DFT results

slab model of the orthorhombic Pca21 ZrO$_2$ (001) surface (free-standing, 6 cation layers), polarization along the c axis, 1×2 cell, 2 added OH⁻ ions on the positive face and 2 added H⁺ ions on the negative face, 1 Ce_Zr in the 53 Å² cell, dopants in the middle layers; one-shot HSE06 on r²SCAN+rVV10 orbitals and geometries (remark: not checked against measurements); solution energy per cerium atom from fluorite CeO$_2$, releasing monoclinic ZrO$_2$ 0.255 eV per Ce